Calculated properties

| formula | space group | functional | result |
|---|---|---|---|
| Mo2O5 | Cmmm | r2SCAN+U | D_calc 4.87 g/cm^3; energy relative to the most stable decomposition products 65 meV per atom; D(EF) 0.12 per eV per atom |
| CrBO3 | R-3c | HSE06 | theoretical minimum direct band gap 4.70 eV |